Simulation summary

compound  symmetry  functional  result
PuLi2F6  P-31m  r²SCAN shifted to the HSE06 gap  refractive index at 589 nm (across c) 1.54; refractive index at 589 nm (along c) 1.58
K3Ni2AsO6  C2/m  r²SCAN+U shifted to the HSE06 gap  refractive index at 589 nm (perpendicular to the ab plane) 1.86; refractive index at 589 nm (along b) 1.94; refractive index at 589 nm (along a) 1.94